Computed values

According to r2SCAN+rVV10, SrCaTe2 (R-3m) has a G-modulus of 25.1 GPa, an E of 61.9 GPa, a Poisson's ratio σ of 0.24, a ρ_calc of 4.62 g cm⁻³, a bulk modulus −V(∂P/∂V) of 39.1 GPa and a universal elastic anisotropy index of 0.76.
At the r2SCAN meta-GGA level, TiCoIrPt (Pmmm) (remark: metallic, and in good metals electrons carry most of the heat) shows a B/G of 1.83, a longitudinal elastic wave velocity (vl) of 5.30 km/s, a shear sound velocity of 2.98 km/s, an average elastic wave velocity vm of 3.32 km/s, a Debye temperature of 411 K and a minimal lattice thermal conductivity (k_min) of 1.1 W/(m K).
According to r2SCAN meta-GGA, Ca2PtAl3 (R-3m) has an electron occupation of the 5d subshell per platinum atom of 9.2, a band center ε_5d − EF of occupied Pt states of -3.54 eV, an electron occupation of the 3p subshell per aluminum atom of 2.7 and a band center ε_3p − EF of occupied Al states of -2.84 eV.
At the r2SCAN meta-GGA level, BaPdGa (Pbcm) shows a barium electric field gradient (Vzz) of -11.6 ×10²¹ V/m², an asymmetry parameter of the electric field gradient at Ba of 0.06, an absolute value of the nuclear quadrupole coupling constant of barium of 66.4 MHz, a max. NQR freq. (Ba) of 33.2 MHz, a palladium electric field gradient (Vzz) of 10.1 ×10²¹ V/m² and an asymmetry parameter of the electric field gradient at Pd of 0.25.
At the r2SCAN+rVV10 level, KHgPaCl₆ (P3̄1c) shows a potassium electric field gradient (Vzz) of 0.78 ×10²¹ V/m², an asymmetry parameter of the electric field gradient at K of 0.00, an absolute value of the nuclear quadrupole coupling constant of potassium of 1.14 MHz, a max. NQR freq. (K) of 0.572 MHz, a protactinium electric field gradient (Vzz) of 3.76 ×10²¹ V/m² and an asymmetry parameter of the electric field gradient at Pa of 0.00.
At the r2SCAN meta-GGA level, VFeRuIr (Pmmm) shows a vanadium electric field gradient (Vzz) of -0.88 ×10²¹ V/m², an asymmetry parameter of the electric field gradient at V of 0.61, an absolute value of the nuclear quadrupole coupling constant of vanadium of 1.10 MHz, a max. NQR freq. (V) of 0.227 MHz, an iron electric field gradient (Vzz) of 2.22 ×10²¹ V/m² and an asymmetry parameter of the electric field gradient at Fe of 0.54.
At the r2SCAN meta-GGA level, Ba₄InPu₃O₁₂ (Im3̄m) shows a mean atomic volume of 16.4 Å3/atom.
According to r2SCAN+rVV10, BaSrCa2Se4 (P2/m) has an electron occupation of the 5p subshell per barium atom of 6.0, an occupied Ba 5p band centre relative to the VBM of -11.90 eV, an electron occupation of the 4p subshell per selenium atom of 5.4 and an occupied Se 4p band centre relative to the VBM of -1.29 eV.
According to r2SCAN+rVV10, Sn₅O₆ (P2₁/c) has an electron mass 6° off the c-axis of 0.30 m₀, a conduction-band effective mass along b of 1.1 m₀ and an effective electron mass at 6° to the a* axis of 1.5 m₀.
According to r2SCAN+rVV10, C₁₄H₁₄N₄O₆ (P1̄) has a mean C Bader volume of 8.3 Å3, a mean H Bader volume of 3.8 Å3, a mean O Bader volume of 16.5 Å3 and a mean N Bader volume of 14.3 Å3.
According to r2SCAN meta-GGA, BaZn₂Al₂ (I4/mmm) has a reflectance (λ = 450 nm) of 54 %, a reflectance (λ = 550 nm) of 54 %, a reflectance (λ = 633 nm) of 53 % and a reflectance (λ = 650 nm) of 52 %.
According to r2SCAN meta-GGA, Gd₃VO₇ (C222₁) has a mean atomic volume of 13.2 Å3/atom.
According to r2SCAN meta-GGA, Tl₂AgScF₆ (I4/m) has a mean atomic volume of 16.9 Å3/atom.
According to r2SCAN meta-GGA, W₂As₃ (C2/m) has a CIELAB lightness L* of 72, a color coordinate a* of 0.00, a b* (CIELAB color) of 0.00 and a C* value in CIELAB color space of 0.00.
According to r2SCAN meta-GGA, CaHfV₂O₈ (I4̄m2) has a mean atomic volume of 12.5 Å3/atom.
At the r2SCAN meta-GGA level, Sn6TaOF15 (Cc) shows a mean Sn Bader volume of 24.9 Å3, a mean Ta Bader volume of 9.0 Å3, a mean O Bader volume of 15.9 Å3 and a mean F Bader volume of 15.7 Å3.